Formula & Symmetry & Case & Functional & Remark & E$_b$ (Marcus), electron capture, q = +3 [eV] \\
\hline
monoclinic HfO2 & P21/c & interstitial Fe, net spin 3 μB at charge +3 and 4 μB at charge +2 & DFT (r2SCAN) & the spin is unsure; a lower electronic state was found; such barriers missed their lab check, and real ones can be far lower & 0.75 \\